{"formula": "In(OH)2(H2O)-NH2(aq)", "case": "bond at the dash intact, prior to any attack", "xc": "B3LYP-D4/C-PCM", "In(central)–N(leaving) bond length [angstrom]": 2.239}
{"formula": "second transition state in the aqueous cleavage of the In-N bond of In(OH)F(H2O)-NHIn(OH)2(H2O) (a cluster model of InN) by H2O2 (keeping its O-O bond)", "case": "3 further explicit waters, etchant at 1 mol/L, a path on which the metal first binds the new group; at this point: In-N breaks and H transfer", "xc": "B3LYP-D4/C-PCM", "In(central)–N(leaving) bond length [angstrom]": 2.995, "modulus of the imaginary frequency ωi [cm^-1]": 146}
{"formula": "the intermediate in the aqueous cleavage of the In-N bond of InCl2(H2O)-NHIn(OH)2(H2O) (a cluster model of InN) by H2O2 (keeping its O-O bond)", "case": "3 further explicit waters, etchant at 1 mol/L, a path on which the metal first binds the new group; at this point: with the bond whole and a new group other than water on the metal", "xc": "B3LYP-D4/C-PCM", "In(central)–N(leaving) bond length [angstrom]": 2.210}
{"formula": "the second intermediate in the aqueous cleavage of the In-N bond of In(OH)2(H2O)-NH2 (a cluster model of InN) by H3PO4", "case": "3 further explicit waters, etchant at 1 mol/L, a path on which the metal first binds the new group; at this point: with the bond whole and a new group other than water on the metal", "xc": "B3LYP-D4/C-PCM", "In(central)–N(leaving) bond length [angstrom]": 2.239}